Crystal & Symmetry & Functional & Remark & Magnetic moment [μ_B/atom] & expt. \\
\hline
Ti3CdC2 MAX phase & - & r2SCAN & - & 0.00 & - \\
monoclinic La24GaAl7O48 & Cm & HSE06 & - & 0.00 & - \\
pyrochlore Lu2V2O7 & - & r2SCAN+U & - & 0.18 & saturation moment per atom = 0.169 μB (pyrochlore, 4.2 K) \\
Sc4TaN5 & C2/m & r2SCAN+rVV10 & - & 0.00 & - \\
rhombohedral MgB & R-3m & r2SCAN+rVV10 & - & 0.00 & - \\
trigonal La6Ir2Cu & P-31m & PBEsol & - & 0.00 & - \\
orthorhombic TiP4O12 & Pbcn & r2SCAN & - & 0.00 & - \\
orthorhombic LaIr2B2 & Fddd & r2SCAN & - & 0.00 & - \\
orthorhombic CaTiO3 & Pnma & r2SCAN & - & 0.00 & - \\
Mo3Ge & P42/nbc & r2SCAN & - & 0.00 & - \\
trigonal In2SeS & P3m1 & r2SCAN+rVV10 & - & 0.00 & - \\
orthorhombic NaNd(CO3)2 & Pmc2_1 & r2SCAN & 4f moments left out & 0.00 & - \\
Ba7Sr8Mg(O2)16 & P1 & r2SCAN & - & 0.00 & - \\
triclinic Ca8La8Co7RhNb8O48 & P1 & r2SCAN+U & - & 0.03 & - \\
orthorhombic K3Er4Cu5Te10 & Pmn2_1 & r2SCAN+rVV10 & 4f moments left out & 0.00 & - \\
Y3Rh & Pnma & r2SCAN & - & 0.13 & - \\
hexagonal SrAl2As2 & P6_3/mmc & r2SCAN & - & 0.00 & - \\
orthorhombic Zn7P10 & Fdd2 & r2SCAN+rVV10 & - & 0.00 & - \\
Ag2CdSiSe4 & Pmn21 & HSE06 & - & 0.00 & - \\
monoclinic Rb16K7CuRh8Cl48 & Cm & PBEsol & - & 0.00 & - \\
Ag13Zn2 & P-1 & r2SCAN & - & 0.00 & - \\
orthorhombic Nb36PtSi23 & Pmm2 & r2SCAN & - & 0.00 & - \\
cubic Cs2GeCl6 & Fm-3m & r2SCAN & - & 0.00 & - \\
1T-NbS2 & - & r2SCAN+rVV10 & - & 0.00 & - \\